Calculated properties

With r2SCAN+rVV10, we obtain for C₁₀H₈BrNO₂ (No. 2) a single-crystal elastic constant C24 of 2.7 GPa, a single-crystal elastic constant C25 of 3.4 GPa, a single-crystal elastic constant C26 of -0.2 GPa, a single-crystal elastic constant C34 of -0.4 GPa, a single-crystal elastic constant C35 of -0.8 GPa and a single-crystal elastic constant C36 of 1.0 GPa.
Calculations on Sc₅SiS₅ (No. 12) with r2SCAN yield a single-crystal elastic constant C11 of 158 GPa, a single-crystal elastic constant C12 of 31.2 GPa, a single-crystal elastic constant C13 of 46.3 GPa, a single-crystal elastic constant C22 of 207 GPa, a single-crystal elastic constant C23 of 32.4 GPa and a single-crystal elastic constant C33 of 170 GPa.
With r2SCAN, we obtain for BaBi₇Ti₆O₂₄ (No. 1) a single-crystal elastic constant C44 of 51.7 GPa, a single-crystal elastic constant C55 of 49.4 GPa, a single-crystal elastic constant C66 of 59.6 GPa, a single-crystal elastic constant C14 of -4.5 GPa, a single-crystal elastic constant C15 of 2.1 GPa and a single-crystal elastic constant C16 of 5.3 GPa.
With r2SCAN, we obtain for AgMgCr4Se8 (F-43m) a single-crystal elastic constant C11 of 89.5 GPa, a single-crystal elastic constant C12 of 61.8 GPa and a single-crystal elastic constant C44 of 19.3 GPa.
With r2SCAN, we obtain for V₂W₃Mo₄ (No. 164) a single-crystal elastic constant C11 of 429 GPa, a single-crystal elastic constant C12 of 185 GPa, a single-crystal elastic constant C13 of 208 GPa, a single-crystal elastic constant C33 of 397 GPa, a single-crystal elastic constant C44 of 141 GPa and a single-crystal elastic constant C14 of -26.4 GPa.
Calculations on Pr₃ReO₇ (No. 63) with r2SCAN yield a single-crystal elastic constant C11 of 286 GPa, a single-crystal elastic constant C12 of 105 GPa, a single-crystal elastic constant C13 of 122 GPa, a single-crystal elastic constant C22 of 189 GPa, a single-crystal elastic constant C23 of 56.2 GPa and a single-crystal elastic constant C33 of 268 GPa.
Calculations on Zn₂AlCr₃Se₈ (No. 166) with r2SCAN yield a single-crystal elastic constant C11 of 135 GPa, a single-crystal elastic constant C12 of 52.3 GPa, a single-crystal elastic constant C13 of 44.9 GPa, a single-crystal elastic constant C33 of 143 GPa, a single-crystal elastic constant C44 of 34.8 GPa and a single-crystal elastic constant C14 of 9.5 GPa.
With r2SCAN+rVV10, we obtain for ordered GeSe₀.₅S₀.₅ (No. 26) a single-crystal elastic constant C44 of 18.6 GPa, a single-crystal elastic constant C55 of 20.5 GPa and a single-crystal elastic constant C66 of 40.7 GPa.
With r2SCAN+rVV10, we obtain for CsVOCl₄ (No. 5) a single-crystal elastic constant C46 of -0.4 GPa.
With r2SCAN+rVV10, we obtain for Ag2TeSe2S (Cc) a single-crystal elastic constant C11 of 44.1 GPa, a single-crystal elastic constant C12 of 25.2 GPa, a single-crystal elastic constant C13 of 9.9 GPa, a single-crystal elastic constant C22 of 73.5 GPa, a single-crystal elastic constant C23 of 22.4 GPa and a single-crystal elastic constant C33 of 29.9 GPa.
Calculations on AgZn6Al5 (C2/m) with r2SCAN yield a single-crystal elastic constant C44 of 29.4 GPa, a single-crystal elastic constant C55 of 40.4 GPa, a single-crystal elastic constant C66 of 50.9 GPa, a single-crystal elastic constant C15 of -11.8 GPa, a single-crystal elastic constant C25 of -12.3 GPa and a single-crystal elastic constant C35 of 21.7 GPa.
With r2SCAN, we obtain for Zr₂Ir₂BiSb (No. 6) a single-crystal elastic constant C11 of 247 GPa, a single-crystal elastic constant C12 of 107 GPa, a single-crystal elastic constant C13 of 107 GPa, a single-crystal elastic constant C22 of 247 GPa, a single-crystal elastic constant C23 of 107 GPa and a single-crystal elastic constant C33 of 245 GPa.